Calculations on N on O's site next to Si on Al's site in θ-Al2O3 [C2/m] (charge +1, spin 1/2, on the Al site with 4 O at a mean 1.77 Å and the O site with 3 Al at a mean 1.79 Å, about C1 symmetry) with DD-PBE0 on HSE06 geometries yield a spin population summed over all Al atoms of -0.01 electrons, a spin population summed over all N atoms of 0.85 electrons, a spin population summed over all O atoms of 0.15 electrons and a spin population summed over all Si atoms of 0.01 electrons.
Calculations on the Mg_{Al}-C_{N} associate in AlN (charge 0, spin 1, about Cs symmetry) with r2SCAN on HSE06 geometries (remark: the ground state is unsure) yield a spin population summed over all Al atoms of 0.13 electrons, a spin population summed over all C atoms of 1.27 electrons, a spin population summed over all Mg atoms of 0.06 electrons and a spin population summed over all N atoms of 0.54 electrons.